Computed values

In the lab, GaN (P63mc) shows a band gap of 3.3 eV (298 K). In the lab, GaN (zincblende, wurtzite) shows a density of 6.1 g/cm³ (300 K). With r²SCANh, we obtain for rock-salt gallium mononitride (Fm-3m) a computed minimum direct energy gap of 4.24 eV, a theoretical density of 7.49 g/cm3 and a formation energy ΔE_cp relative to the most competing phases of 477 meV per atom. With HSE06 hybrid DFT, we obtain for orthorhombic copper thorium selenide (Cu2ThSe4) (Cccm) a computed E_g of 0.00 eV.